Relaxed structures from a DFT study of interstitial N at the Si core of the basal 30° Shockley partial in SiC (P63mc)

They can include metastable forms and reference structures, such as a clean host or a free molecule. Learned potentials proposed many of the starting structures, and made any amorphous part.

The defect in the dipole's cell (C448NSi448, charge +1), relaxed in r2SCAN:
897
Lattice="19.1785 -20.1684 -0.681 18.2296 20.1684 0.7312 0 0 12.3107" pbc="T T T"
C 20.699 -0.312 0.033
Si 11.867 0.265 0.05
Si 17.142 0.311 0.043
Si 20.811 -2.201 0.147
C 15.393 -0.331 0.095
C 17.276 -17.956 0.173
Si 20.837 -17.333 0.185
C 20.888 -15.442 0.242
Si 19.102 -4.73 0.236
C 19.049 -2.835 0.168
C 24.45 -2.787 0.197
Si 15.489 -2.219 0.199
Si 26.239 -2.124 0.218
C 15.556 -15.433 0.276
Si 19.116 -14.808 0.252
C 19.142 -12.913 0.287
C 24.502 -12.927 0.311
Si 15.588 -12.286 0.324
Si 20.927 -12.29 0.288
C 15.593 -10.404 0.326
C 20.932 -10.398 0.302
Si 17.37 -9.771 0.303
Si 22.714 -9.764 0.324
C 17.361 -7.879 0.287
C 22.705 -7.862 0.32
Si 15.582 -7.261 0.302
Si 20.917 -7.246 0.288
C 15.561 -5.376 0.276
C 20.895 -5.354 0.25
Si 13.781 -4.756 0.315
Si 24.478 -4.692 0.284
C 13.741 -2.863 0.28
Si 10.249 -2.318 0.338
C 13.807 -12.904 0.366
C 10.257 -10.392 0.434
C 26.288 -10.405 0.383
Si 12.037 -9.774 0.379
Si 28.071 -9.772 0.446
C 12.033 -7.893 0.359
Si 10.253 -7.285 0.421
Si 26.285 -7.215 0.39
C 10.249 -5.414 0.424
C 26.283 -5.299 0.36
C 28.067 -7.858 0.469
Si 8.479 -4.784 0.496
Si 29.898 -4.712 0.529
C 8.486 -2.907 0.535
C 31.675 -5.356 0.581
C 29.947 -2.817 0.579
Si 4.998 -2.222 0.646
Si 8.666 0.247 0.59
C 3.219 -2.845 0.658
Si 31.763 -2.194 0.664
C 5.073 -0.328 0.744
C 31.9 -0.298 0.802
Si 3.326 0.312 0.768
Si 35.438 0.322 0.808
Si 30.163 0.352 0.841
C 3.426 2.202 0.866
Si 7.051 2.787 0.934
Si 33.751 2.85 0.941
C 8.847 2.114 0.988
C 30.224 2.24 1.011
C 7.09 4.684 0.993
Si 5.304 5.337 0.96
Si 7.112 7.858 1.038
Si 10.698 5.295 1.121
Si 32.024 5.378 1.066
C 10.69 7.21 1.122
Si 28.492 2.92 1.162
C 28.489 4.792 1.18
C 26.711 7.291 1.242
Si 12.472 7.851 1.204
Si 28.488 7.905 1.183
C 12.465 9.752 1.212
Si 24.926 10.4 1.234
C 24.928 12.28 1.226
Si 12.474 12.917 1.239
C 25.001 2.265 1.335
C 12.497 4.683 1.26
C 23.183 4.754 1.336
Si 16.076 5.349 1.332
Si 26.715 5.413 1.256
C 16.052 7.245 1.285
C 21.384 7.265 1.316
Si 17.827 7.876 1.307
Si 23.154 7.897 1.293
C 17.818 9.765 1.292
C 23.15 9.775 1.271
Si 14.249 10.387 1.258
Si 19.596 10.399 1.294
C 14.254 12.289 1.275
C 19.604 12.292 1.298
Si 17.828 12.914 1.304
Si 23.158 12.909 1.271
C 17.854 14.804 1.33
C 23.174 14.792 1.299
Si 16.084 15.435 1.325
Si 21.41 15.431 1.332
C 14.339 2.189 1.428
C 19.706 2.216 1.445
Si 12.523 2.785 1.357
Si 17.915 2.837 1.438
Si 23.223 2.87 1.389
C 17.865 4.726 1.366
Si 21.403 5.375 1.353
C 16.136 17.332 1.378
Si 17.927 17.963 1.401
C 23.371 -0.289 1.538
Si 25.113 0.379 1.454
C 18.012 19.858 1.475
C 18.058 -0.322 1.589
Si 14.449 0.298 1.607
Si 19.803 0.321 1.553
C 19.933 -17.96 1.709
Si 18.172 -17.328 1.725
C 16.393 -2.847 1.738
C 21.735 -2.819 1.704
Si 18.148 -2.211 1.695
Si 23.507 -2.177 1.7
C 12.661 -0.352 1.698
C 18.217 -15.44 1.785
Si 16.451 -14.803 1.817
Si 21.794 -14.815 1.791
C 21.82 -12.916 1.825
Si 18.254 -12.289 1.832
Si 23.607 -12.295 1.848
C 18.26 -10.402 1.839
Si 20.039 -9.768 1.838
C 14.694 -7.882 1.849
C 20.03 -7.872 1.827
Si 18.247 -7.253 1.82
C 18.224 -5.365 1.786
C 23.583 -5.333 1.822
Si 16.44 -4.739 1.797
Si 21.783 -4.717 1.781
C 27.209 -2.726 1.83
Si 12.827 -2.234 1.811
C 16.472 -12.913 1.852
Si 12.924 -12.276 1.916
C 12.927 -10.4 1.909
C 23.61 -10.397 1.868
Si 14.702 -9.771 1.868
Si 25.394 -9.763 1.912
C 25.388 -7.848 1.919
Si 12.913 -7.266 1.886
Si 23.598 -7.232 1.862
C 12.893 -5.38 1.87
Si 11.113 -4.758 1.946
Si 27.191 -4.662 1.906
Si 9.364 -9.774 1.98
C 9.362 -7.9 1.965
Si 7.589 -7.275 2.025
Si 28.965 -7.234 2.025
C 7.597 -5.401 2.046
C 28.975 -5.328 2.036
C 11.066 -2.832 1.952
Si 5.838 -4.75 2.103
Si 32.587 -4.731 2.141
Si 7.665 -2.259 2.116
Si 29.051 -2.167 2.101
C 5.875 -2.857 2.16
C 32.644 -2.834 2.197
Si 2.349 -2.209 2.208
Si 34.444 -2.205 2.243
C 7.826 -0.368 2.194
C 2.42 -0.314 2.285
C 29.258 -0.284 2.309
C 34.553 -0.309 2.333
Si 0.67 0.318 2.303
Si 6.026 0.287 2.273
Si 32.814 0.33 2.342
C 6.125 2.174 2.44
Si 4.345 2.819 2.423
C 32.862 2.219 2.475
Si 31.114 2.867 2.545
C 4.395 4.713 2.482
Si 9.78 2.726 2.619
C 9.791 4.644 2.624
C 31.131 4.749 2.613
Si 8.001 5.308 2.556
C 8.008 7.22 2.582
C 27.61 2.317 2.719
Si 29.372 5.408 2.701
C 29.376 7.285 2.712
Si 9.793 7.847 2.65
C 9.787 9.754 2.676
Si 11.57 10.388 2.741
Si 25.853 2.915 2.843
C 25.83 4.785 2.817
Si 13.394 5.328 2.801
C 13.375 7.23 2.759
C 24.044 7.28 2.831
Si 15.154 7.864 2.811
Si 25.818 7.902 2.786
C 15.144 9.758 2.804
C 20.486 9.77 2.832
C 25.816 9.775 2.764
Si 16.926 10.393 2.828
Si 22.261 10.403 2.813
C 11.57 12.297 2.764
C 16.933 12.29 2.838
C 22.267 12.29 2.812
Si 15.155 12.911 2.823
Si 20.495 12.915 2.838
C 15.182 14.804 2.849
Si 27.696 0.476 2.923
C 11.606 2.135 2.899
C 15.19 4.713 2.871
C 20.528 4.735 2.904
Si 18.744 5.361 2.897
Si 24.054 5.397 2.859
C 18.721 7.255 2.854
Si 20.492 7.886 2.851
C 20.516 14.801 2.865
Si 18.75 15.435 2.879
C 18.794 17.33 2.933
C 25.995 -0.257 3.008
C 17.036 2.206 2.985
C 22.363 2.23 2.951
Si 15.237 2.824 2.956
Si 20.575 2.848 2.968
C 15.402 -0.335 3.138
C 20.712 -0.311 3.11
Si 17.146 0.31 3.099
Si 22.459 0.337 3.061
C 19.052 -2.833 3.247
Si 20.817 -2.2 3.224
C 17.274 -17.958 3.256
Si 20.839 -17.333 3.261
C 20.889 -15.442 3.319
Si 19.117 -14.808 3.329
C 15.562 -5.376 3.35
C 20.897 -5.353 3.326
Si 19.104 -4.729 3.313
C 13.741 -2.868 3.336
C 24.443 -2.795 3.276
Si 15.489 -2.223 3.264
Si 26.226 -2.134 3.299
Si 11.791 0.254 3.298
C 15.556 -15.434 3.356
C 13.808 -12.903 3.443
C 19.142 -12.913 3.364
C 24.5 -12.924 3.388
Si 15.588 -12.286 3.399
Si 20.927 -12.29 3.365
C 15.593 -10.403 3.4
C 20.933 -10.398 3.379
Si 17.37 -9.771 3.379
Si 22.714 -9.765 3.401
C 12.033 -7.893 3.436
C 17.362 -7.879 3.363
C 22.706 -7.862 3.396
Si 15.582 -7.261 3.378
Si 20.918 -7.245 3.364
C 26.282 -5.302 3.438
Si 13.782 -4.758 3.387
Si 24.475 -4.697 3.361
C 10.257 -10.392 3.51
C 26.288 -10.405 3.46
Si 12.037 -9.774 3.454
Si 28.071 -9.773 3.525
C 28.067 -7.859 3.548
Si 10.252 -7.286 3.488
Si 26.285 -7.217 3.468
C 10.247 -5.416 3.494
Si 8.476 -4.79 3.585
Si 29.898 -4.718 3.6
C 8.474 -2.917 3.645
C 29.946 -2.821 3.647
Si 10.228 -2.317 3.599
C 31.676 -5.356 3.659
C 3.22 -2.845 3.73
Si 5 -2.222 3.715
Si 31.767 -2.206 3.735
C 5.083 -0.327 3.787
Si 3.331 0.312 3.826
Si 8.594 0.262 3.84
C 31.935 -0.309 3.856
Si 35.429 0.32 3.897
Si 30.239 0.35 3.876
C 3.429 2.201 3.941
Si 7.036 2.802 4.019
Si 33.75 2.848 4.023
Si 5.301 5.342 4.038
C 8.812 2.138 4.084
C 30.222 2.228 4.098
C 7.082 4.694 4.072
Si 32.024 5.379 4.144
Si 7.111 7.858 4.115
C 10.218 -0.507 4.161
Si 28.491 2.919 4.24
Si 10.7 5.295 4.195
C 10.691 7.21 4.198
C 12.503 4.687 4.331
C 28.485 4.787 4.262
Si 26.71 5.415 4.334
C 26.71 7.291 4.321
Si 12.473 7.85 4.282
Si 28.487 7.906 4.258
C 12.465 9.751 4.29
C 23.149 9.777 4.347
Si 14.249 10.387 4.336
Si 24.926 10.401 4.309
C 24.929 12.281 4.302
Si 12.474 12.916 4.317
Si 23.158 12.91 4.346
C 25.005 2.266 4.427
Si 12.536 2.795 4.428
C 17.863 4.725 4.443
C 23.182 4.755 4.416
Si 16.074 5.348 4.41
Si 21.4 5.376 4.431
C 16.052 7.244 4.363
C 21.384 7.266 4.394
Si 17.826 7.876 4.385
Si 23.152 7.9 4.369
C 17.818 9.765 4.37
Si 19.596 10.399 4.372
C 14.254 12.288 4.353
C 19.603 12.292 4.376
Si 17.828 12.914 4.382
C 17.853 14.804 4.41
C 23.174 14.792 4.372
Si 16.082 15.436 4.405
Si 21.41 15.431 4.408
N 28.064 0.106 4.544
Si 25.079 0.376 4.536
C 14.356 2.191 4.5
C 19.702 2.215 4.52
Si 17.912 2.835 4.515
Si 23.215 2.871 4.471
C 16.132 17.333 4.461
Si 17.925 17.962 4.483
C 23.361 -0.297 4.634
Si 19.794 0.32 4.627
C 18.006 19.858 4.563
C 18.041 -0.32 4.663
Si 14.535 0.297 4.668
C 19.936 -17.96 4.787
Si 18.174 -17.328 4.804
C 16.382 -2.843 4.816
C 21.733 -2.821 4.783
Si 18.141 -2.21 4.771
Si 23.504 -2.188 4.781
C 12.846 -0.367 4.755
C 18.218 -15.439 4.863
Si 16.452 -14.802 4.894
Si 21.791 -14.811 4.869
C 16.472 -12.91 4.93
C 21.818 -12.914 4.903
Si 18.254 -12.288 4.909
Si 23.607 -12.295 4.926
C 18.26 -10.401 4.917
C 23.61 -10.397 4.946
Si 14.708 -9.776 4.945
Si 20.039 -9.768 4.916
C 14.705 -7.894 4.927
C 20.029 -7.872 4.904
Si 18.245 -7.253 4.896
Si 23.597 -7.234 4.939
C 12.927 -5.419 4.947
C 18.221 -5.364 4.862
C 23.582 -5.336 4.9
Si 16.435 -4.738 4.875
Si 21.781 -4.72 4.859
C 27.194 -2.733 4.921
Si 12.872 -2.261 4.884
Si 12.926 -12.272 4.993
C 12.928 -10.396 4.986
Si 25.394 -9.764 4.99
C 9.365 -7.89 5.043
C 25.388 -7.85 4.997
Si 12.93 -7.285 4.963
Si 11.153 -4.837 5.02
Si 27.181 -4.67 4.989
C 11.166 -3.009 5.022
Si 9.365 -9.768 5.057
Si 7.588 -7.277 5.103
Si 28.965 -7.232 5.104
C 7.59 -5.405 5.126
C 28.974 -5.321 5.117
Si 5.828 -4.756 5.182
Si 32.582 -4.729 5.222
C 5.843 -2.87 5.239
Si 7.602 -2.251 5.197
Si 29.05 -2.238 5.189
C 32.63 -2.827 5.283
Si 2.357 -2.209 5.285
Si 34.433 -2.204 5.326
C 7.614 -0.358 5.294
C 29.263 -0.356 5.328
C 2.44 -0.314 5.361
C 34.52 -0.307 5.424
Si 0.68 0.318 5.381
Si 5.929 0.303 5.364
Si 32.77 0.333 5.441
C 6.101 2.188 5.521
Si 4.335 2.831 5.503
C 32.85 2.22 5.558
Si 31.108 2.874 5.632
C 4.389 4.72 5.56
Si 8.003 5.309 5.633
Si 9.799 2.739 5.686
C 9.797 4.652 5.701
C 31.129 4.755 5.69
C 8.008 7.221 5.66
Si 9.793 7.846 5.728
Si 29.373 5.42 5.779
C 13.374 7.228 5.838
C 29.377 7.294 5.786
C 9.787 9.753 5.754
C 25.816 9.78 5.841
Si 11.569 10.388 5.819
C 11.569 12.298 5.842
C 10.243 -0.516 5.9
C 27.587 2.429 5.874
C 25.816 4.81 5.901
Si 13.392 5.324 5.882
Si 24.04 5.411 5.939
C 18.72 7.256 5.931
C 24.04 7.289 5.909
Si 15.153 7.864 5.889
Si 20.491 7.887 5.929
Si 25.816 7.909 5.863
C 15.144 9.757 5.882
C 20.486 9.772 5.91
Si 16.925 10.393 5.906
Si 22.261 10.405 5.89
C 16.932 12.29 5.916
C 22.268 12.293 5.889
Si 15.153 12.912 5.901
Si 20.496 12.916 5.915
C 15.177 14.806 5.928
C 20.518 14.802 5.943
Si 27.436 0.648 5.954
C 11.637 2.154 5.958
C 22.352 2.231 6.029
Si 15.233 2.822 6.037
Si 20.569 2.85 6.044
Si 25.798 2.958 5.956
C 15.189 4.712 5.952
C 20.525 4.737 5.982
Si 18.742 5.362 5.974
Si 18.751 15.436 5.957
C 18.799 17.33 6.011
Si 22.434 0.337 6.147
C 17.034 2.206 6.067
C 15.394 -0.331 6.248
C 20.695 -0.313 6.181
C 25.937 -0.273 6.219
Si 11.867 0.265 6.205
Si 17.143 0.311 6.195
C 17.273 -17.955 6.331
Si 20.838 -17.332 6.341
C 19.048 -2.835 6.322
Si 20.809 -2.202 6.3
C 15.555 -15.432 6.432
C 20.889 -15.442 6.397
Si 19.117 -14.807 6.408
C 19.142 -12.913 6.442
Si 20.927 -12.29 6.444
C 17.362 -7.879 6.442
Si 20.917 -7.246 6.442
C 15.562 -5.375 6.43
C 20.894 -5.355 6.403
Si 19.102 -4.73 6.39
Si 24.47 -4.702 6.442
C 13.741 -2.863 6.434
C 24.435 -2.797 6.359
Si 15.489 -2.219 6.354
Si 26.22 -2.158 6.4
C 13.808 -12.899 6.521
C 24.502 -12.927 6.466
Si 15.588 -12.284 6.478
C 15.593 -10.402 6.481
C 20.932 -10.398 6.457
C 26.288 -10.405 6.538
Si 12.038 -9.771 6.534
Si 17.37 -9.771 6.457
Si 22.714 -9.765 6.478
C 12.033 -7.891 6.514
C 22.705 -7.863 6.474
Si 15.582 -7.26 6.456
Si 26.283 -7.221 6.547
C 26.277 -5.308 6.519
Si 13.781 -4.756 6.47
Si 10.249 -2.318 6.493
C 10.257 -10.387 6.587
Si 28.071 -9.773 6.602
C 28.066 -7.859 6.626
Si 10.253 -7.284 6.575
C 10.249 -5.413 6.579
C 31.671 -5.354 6.739
Si 8.478 -4.784 6.652
Si 29.893 -4.715 6.693
C 8.486 -2.907 6.69
Si 8.666 0.247 6.746
C 3.22 -2.845 6.814
C 29.932 -2.814 6.753
Si 4.999 -2.222 6.801
Si 31.737 -2.194 6.822
C 5.074 -0.328 6.899
C 31.804 -0.287 6.946
Si 3.327 0.312 6.924
Si 35.426 0.323 6.97
Si 30.063 0.41 7.031
C 3.426 2.202 7.021
C 8.847 2.114 7.143
Si 7.051 2.787 7.09
Si 33.747 2.851 7.1
C 7.09 4.684 7.148
Si 5.304 5.337 7.115
C 30.191 2.277 7.175
Si 32.024 5.383 7.222
Si 7.112 7.858 7.193
C 28.487 4.842 7.347
Si 10.698 5.295 7.276
C 10.69 7.21 7.277
Si 28.488 7.913 7.335
Si 28.477 2.998 7.368
C 12.497 4.683 7.415
Si 26.706 5.437 7.419
C 16.052 7.245 7.44
C 26.707 7.306 7.399
Si 12.472 7.851 7.36
Si 23.149 7.903 7.449
C 12.465 9.752 7.368
C 17.818 9.765 7.448
C 23.148 9.779 7.426
Si 14.249 10.387 7.414
Si 19.596 10.4 7.449
Si 24.925 10.402 7.388
C 14.253 12.289 7.431
C 24.928 12.281 7.381
Si 12.473 12.917 7.395
Si 23.158 12.91 7.426
C 24.968 2.264 7.513
Si 12.523 2.785 7.512
C 17.864 4.726 7.521
C 23.174 4.76 7.494
Si 16.075 5.349 7.487
Si 21.395 5.379 7.51
C 21.381 7.268 7.472
Si 17.826 7.877 7.463
C 19.603 12.293 7.454
Si 17.828 12.914 7.459
C 17.853 14.804 7.486
C 23.174 14.792 7.454
Si 16.082 15.436 7.481
Si 21.41 15.431 7.488
C 16.133 17.333 7.536
C 14.34 2.189 7.583
C 19.703 2.216 7.599
Si 17.913 2.837 7.593
Si 23.197 2.876 7.555
Si 17.925 17.963 7.558
C 18.004 19.859 7.635
C 18.055 -0.323 7.742
C 23.304 -0.298 7.712
Si 19.797 0.32 7.707
Si 25.013 0.369 7.683
Si 18.146 -2.212 7.85
Si 14.45 0.298 7.761
C 19.933 -17.959 7.864
Si 18.172 -17.326 7.88
C 18.217 -15.438 7.94
Si 21.795 -14.815 7.946
C 18.224 -5.365 7.941
Si 21.776 -4.722 7.937
C 16.391 -2.847 7.893
C 21.721 -2.826 7.861
Si 23.485 -2.186 7.862
C 12.662 -0.352 7.853
Si 16.451 -14.801 7.972
C 16.472 -12.911 8.007
C 21.819 -12.916 7.98
Si 18.254 -12.288 7.987
Si 23.607 -12.295 8.003
C 18.26 -10.401 7.995
C 23.609 -10.397 8.023
Si 14.705 -9.767 8.023
Si 20.039 -9.768 7.994
C 14.695 -7.879 8.004
C 20.03 -7.872 7.982
Si 12.913 -7.264 8.041
Si 18.247 -7.253 7.974
Si 23.595 -7.236 8.018
C 12.894 -5.379 8.025
C 23.577 -5.339 7.979
Si 16.439 -4.74 7.952
C 27.187 -2.738 7.993
Si 12.827 -2.234 7.966
Si 12.929 -12.265 8.072
C 12.93 -10.393 8.064
Si 9.364 -9.771 8.136
Si 25.393 -9.764 8.068
C 9.362 -7.898 8.121
C 25.386 -7.851 8.076
Si 11.113 -4.758 8.101
Si 27.183 -4.672 8.066
C 11.066 -2.832 8.107
Si 7.589 -7.275 8.18
Si 28.964 -7.233 8.183
C 7.597 -5.401 8.201
C 28.97 -5.326 8.198
Si 5.838 -4.75 8.259
Si 32.583 -4.725 8.297
C 5.876 -2.856 8.315
Si 7.665 -2.259 8.271
Si 29.013 -2.156 8.275
C 7.827 -0.368 8.349
C 32.632 -2.822 8.352
Si 2.349 -2.209 8.362
Si 34.433 -2.201 8.397
C 2.42 -0.314 8.439
Si 6.027 0.287 8.428
C 29.131 -0.25 8.532
C 34.512 -0.304 8.484
Si 0.67 0.319 8.457
Si 32.757 0.337 8.507
C 6.126 2.174 8.596
C 32.845 2.225 8.629
Si 4.346 2.82 8.578
C 4.395 4.713 8.637
Si 31.103 2.881 8.712
Si 8.001 5.308 8.712
C 8.008 7.22 8.738
Si 9.781 2.726 8.774
C 9.791 4.644 8.779
C 31.129 4.763 8.768
Si 9.793 7.846 8.806
C 9.787 9.753 8.832
C 27.581 2.389 8.883
Si 29.379 5.445 8.861
C 13.375 7.23 8.915
C 29.38 7.311 8.867
Si 25.814 7.912 8.943
C 25.815 9.781 8.92
Si 11.569 10.388 8.897
C 11.569 12.298 8.92
Si 25.823 2.943 9.011
C 15.19 4.713 9.027
C 25.817 4.807 8.974
Si 13.394 5.328 8.956
Si 24.044 5.409 9.017
C 18.72 7.256 9.01
C 24.04 7.289 8.986
Si 15.154 7.865 8.967
Si 20.491 7.887 9.008
C 15.144 9.758 8.96
C 20.485 9.772 8.988
Si 16.925 10.394 8.983
Si 22.261 10.405 8.97
C 16.931 12.291 8.994
C 22.267 12.291 8.968
Si 15.153 12.913 8.979
Si 20.495 12.915 8.993
C 15.178 14.808 9.005
C 20.516 14.802 9.021
Si 18.75 15.435 9.035
C 11.607 2.135 9.054
C 17.036 2.205 9.141
C 22.346 2.23 9.114
Si 15.237 2.824 9.112
Si 20.566 2.85 9.127
C 20.524 4.737 9.061
Si 18.741 5.362 9.054
C 18.795 17.33 9.088
C 25.925 -0.282 9.176
Si 22.424 0.335 9.235
Si 27.566 0.563 9.227
C 15.402 -0.335 9.294
C 20.687 -0.314 9.271
Si 17.145 0.31 9.255
C 17.271 -17.956 9.406
Si 20.84 -17.332 9.416
C 19.046 -2.836 9.404
C 24.424 -2.803 9.433
Si 15.489 -2.223 9.419
Si 20.807 -2.203 9.382
C 15.555 -15.432 9.509
C 20.89 -15.442 9.474
Si 19.117 -14.807 9.484
C 19.142 -12.913 9.52
C 24.5 -12.924 9.544
Si 20.927 -12.29 9.521
C 20.932 -10.398 9.535
Si 17.371 -9.771 9.535
C 17.362 -7.879 9.518
Si 15.583 -7.26 9.534
Si 20.917 -7.247 9.521
C 15.562 -5.376 9.506
C 20.893 -5.355 9.483
Si 13.782 -4.758 9.543
Si 19.101 -4.731 9.47
Si 24.468 -4.702 9.519
C 13.741 -2.867 9.492
Si 26.198 -2.144 9.453
Si 11.791 0.254 9.454
C 13.808 -12.898 9.599
Si 15.588 -12.284 9.555
C 15.594 -10.402 9.556
C 26.287 -10.405 9.616
Si 12.038 -9.771 9.611
Si 22.714 -9.765 9.557
C 12.033 -7.891 9.592
C 22.705 -7.863 9.554
Si 10.253 -7.285 9.644
Si 26.283 -7.218 9.625
C 10.247 -5.416 9.649
C 26.277 -5.303 9.596
C 10.257 -10.387 9.667
Si 28.07 -9.773 9.68
C 28.065 -7.859 9.704
Si 8.476 -4.79 9.741
C 31.671 -5.349 9.814
Si 29.893 -4.702 9.761
C 8.474 -2.917 9.801
C 29.935 -2.797 9.808
Si 10.228 -2.317 9.754
C 3.221 -2.844 9.885
Si 5 -2.222 9.87
Si 31.753 -2.192 9.894
C 5.084 -0.327 9.942
C 31.874 -0.294 10.028
Si 3.332 0.312 9.98
Si 8.594 0.262 9.995
Si 35.422 0.323 10.043
Si 30.144 0.358 10.099
C 3.429 2.202 10.095
C 8.812 2.138 10.24
C 30.203 2.251 10.244
Si 7.037 2.802 10.175
Si 33.746 2.85 10.175
C 7.082 4.694 10.227
Si 5.301 5.342 10.194
C 10.218 -0.507 10.317
Si 32.025 5.384 10.301
Si 7.111 7.858 10.271
Si 28.483 2.982 10.395
C 28.492 4.834 10.409
Si 10.7 5.295 10.351
C 10.691 7.21 10.353
Si 12.473 7.85 10.437
Si 28.488 7.913 10.417
C 12.465 9.752 10.445
C 12.503 4.687 10.486
Si 26.71 5.429 10.49
C 16.051 7.245 10.518
C 21.383 7.266 10.55
C 26.709 7.302 10.475
Si 17.826 7.876 10.541
Si 23.152 7.901 10.527
C 17.817 9.765 10.526
C 23.149 9.778 10.504
Si 14.248 10.388 10.492
Si 19.596 10.4 10.528
Si 24.926 10.403 10.467
C 14.253 12.291 10.508
C 19.603 12.293 10.532
C 24.929 12.283 10.458
Si 12.472 12.92 10.472
Si 17.828 12.915 10.537
Si 23.158 12.91 10.502
C 23.174 14.792 10.527
C 24.993 2.255 10.578
Si 12.536 2.795 10.584
Si 23.215 2.869 10.629
C 17.862 4.725 10.6
C 23.18 4.755 10.571
Si 16.074 5.348 10.566
Si 21.4 5.376 10.588
C 17.852 14.805 10.564
Si 16.082 15.437 10.558
Si 21.411 15.431 10.563
C 16.132 17.335 10.611
Si 17.924 17.963 10.635
Si 25.063 0.357 10.718
C 14.357 2.191 10.656
C 19.698 2.215 10.68
Si 17.91 2.836 10.672
C 18.001 19.859 10.711
C 18.036 -0.321 10.824
C 23.337 -0.298 10.79
Si 14.535 0.297 10.824
Si 19.787 0.32 10.79
C 19.936 -17.96 10.94
C 21.727 -2.824 10.94
Si 18.138 -2.21 10.929
Si 23.495 -2.185 10.94
C 12.847 -0.367 10.91
Si 18.173 -17.328 10.956
C 18.218 -15.439 11.017
Si 16.452 -14.802 11.049
Si 21.791 -14.811 11.025
C 18.221 -5.364 11.02
Si 16.434 -4.738 11.031
Si 21.779 -4.721 11.016
C 16.38 -2.843 10.973
Si 12.872 -2.261 11.04
C 16.472 -12.91 11.085
C 21.818 -12.914 11.058
Si 18.254 -12.288 11.065
Si 23.607 -12.295 11.082
C 12.929 -10.396 11.142
C 18.26 -10.401 11.073
C 23.61 -10.397 11.102
Si 14.708 -9.776 11.101
Si 20.039 -9.768 11.072
Si 25.393 -9.763 11.146
C 14.705 -7.893 11.082
C 20.029 -7.872 11.061
Si 12.93 -7.285 11.119
Si 18.245 -7.253 11.053
Si 23.596 -7.234 11.097
C 12.927 -5.419 11.103
C 23.58 -5.336 11.06
Si 27.19 -4.66 11.138
C 27.205 -2.721 11.057
Si 12.926 -12.271 11.15
Si 9.365 -9.769 11.215
C 9.365 -7.89 11.2
C 25.387 -7.85 11.154
Si 11.153 -4.838 11.176
C 11.167 -3.009 11.177
Si 7.588 -7.277 11.26
Si 28.965 -7.23 11.258
C 7.59 -5.405 11.281
C 28.975 -5.32 11.27
Si 5.828 -4.756 11.337
Si 32.584 -4.726 11.375
C 5.843 -2.87 11.394
C 32.636 -2.827 11.429
Si 7.602 -2.251 11.353
Si 2.357 -2.209 11.439
Si 29.056 -2.166 11.351
C 7.614 -0.358 11.449
Si 34.437 -2.202 11.475
C 2.44 -0.314 11.514
Si 0.68 0.318 11.531
Si 5.929 0.303 11.519
C 29.287 -0.294 11.629
C 34.531 -0.306 11.567
Si 32.783 0.332 11.591
Si 27.642 0.547 11.594
C 6.101 2.188 11.676
C 32.853 2.222 11.706
Si 4.335 2.831 11.658
C 4.389 4.72 11.716
Si 9.799 2.739 11.842
Si 31.106 2.872 11.783
C 31.13 4.755 11.843
Si 8.003 5.309 11.789
C 8.008 7.221 11.815
C 9.797 4.652 11.856
Si 29.375 5.421 11.939
C 29.378 7.296 11.946
Si 9.793 7.846 11.883
C 9.787 9.753 11.909
C 27.624 2.364 11.953
C 25.83 4.791 12.047
Si 13.392 5.324 12.037
C 13.374 7.228 11.994
Si 15.153 7.864 12.044
Si 25.818 7.907 12.021
C 15.143 9.758 12.037
C 25.816 9.78 11.998
Si 11.569 10.389 11.974
Si 22.262 10.404 12.047
C 11.569 12.299 11.997
C 22.269 12.292 12.045
C 10.243 -0.516 12.055
C 11.637 2.154 12.113
Si 25.853 2.922 12.08
C 15.189 4.712 12.108
C 20.527 4.736 12.138
Si 18.743 5.362 12.13
Si 24.054 5.4 12.092
C 18.721 7.255 12.087
C 24.044 7.283 12.063
Si 20.492 7.886 12.085
C 20.486 9.771 12.066
Si 16.925 10.393 12.061
C 16.932 12.29 12.071
Si 15.154 12.913 12.056
Si 20.496 12.916 12.071
C 15.179 14.807 12.082
C 20.518 14.802 12.098
Si 18.752 15.436 12.112
C 17.033 2.206 12.224
C 22.355 2.23 12.187
Si 15.233 2.822 12.193
Si 20.573 2.849 12.202
C 18.799 17.331 12.164
C 26.067 -0.245 12.261
Si 22.442 0.336 12.306
